Calculated properties

compound & system & theory & remark & result \\
\hline
O vacancy close to the o-Hf0.5Zr0.5O2(100)/a-SiO2 heterointerface & 5.0 Å into the amorphous SiO2 from interface 1, total charge 0, reaction: Si-Si + a free H atom → Si• + H-Si, or a bridge of H & r2SCAN & one path at one site in one model; may include a change elsewhere in the stack; not checked against measurements & reverse barrier 1.54 eV \\
non-defect In-O bond near the interface of a-InGaZnO4 covered by a-Al2O3 & 3.3 Å into the amorphous InGaZnO4 from interface 2, total charge 0, reaction: In-O + HF → In-F + H-O & HISS & one path at one site in one model; a higher saddle may be missing; more than one step, with one saddle converged; no saddle lies above both ends; not checked against measurements & reverse barrier 0.84 eV \\
undercoordinated Si atom with three O neighbours near the interface in model 2 of SiO2 on Si(001) & 2.6 Å into the amorphous SiO2 from interface 1, total charge 0, reaction: Si• + H2 → Si-H + H & HISS & one path at one site in one model; the products have a lower arrangement; the same calculation in HSE06 missed its lab check & reverse barrier 0.36 eV \\
β-Si3N4(0001) with 6.0 surface NH2 and 6.0 surface NH species per square nanometre & reaction N-AlMe2* + NH3 + NH3 → N-AlMe(NH2)* + CH4 + NH3 (co-reactant's ligand exchange; following N-H* + AlMe3 → N-AlMe2* + CH4; the grafted Al is bonded to one N and two NH2 of the surface), 1.50 nm² cell & rev-vdW-DF2//r2SCAN+rVV10 & r2SCAN+rVV10 missed its lab check on barriers; other bonds change too & reverse barrier (from the adsorbed products) 1.75 eV \\
vacant O site near the boundary between non-crystalline HfO2 and non-crystalline InGaZnO4 & 1.0 Å into the amorphous InGaZnO4 from interface 1, total charge +1, reaction: H in the O vacancy → the vacancy + H on a nearby anion & HISS & one path at one site in one model; may include a change elsewhere in the stack; the products have a lower arrangement; not checked against measurements & reverse barrier 1.04 eV; reaction energy (final less initial state) -0.26 eV \\
amorphous SiO2 with 1.4 free OH per nm² & ligand transfer O* + Htfac → O-H* + tfac* (tfac = trifluoroacetylacetonate), which hands tfac to a top Si atom (originally bonded to 4 O), 1.45 nm² cell & HSE06-D3(BJ)//r2SCAN+rVV10 & not checked against measurements; one patch of a glass that a learned potential made; other bonds change too; the site is in a strained three-membered ring; the surface is metastable, as it has a lower form & reverse barrier 1.53 eV \\
(111) surface of silicon with one H atop every top-layer Si atom & etch step (*Si)3SiCl + Cl2(g) → (*Si)2SiCl2 + *SiCl (Cl2 breaking the Si-Si back bond), 1.15 nm² cell & rev-vdW-DF2//r2SCAN+rVV10 & r2SCAN+rVV10 missed its lab check on barriers; a ligand bridges two atoms, which the equation doesn't show; a lower path may exist; other bonds change too & reverse barrier 0.89 eV \\
2×1-reconstructed Si(001), otherwise H-terminated & reaction Ge2H6(g) → GeH3* + GeH3* (dissociative adsorption; GeH3 goes to the Si atom and GeH3 to the C atom) at the two atoms of one dimer (bare Si and bare C), 2.36 nm² cell & HSE06-D3(BJ)//r2SCAN+rVV10 & r2SCAN+rVV10 missed its lab check on barriers; other bonds change too; the product isn't quite the equation's & reverse barrier 1.18 eV \\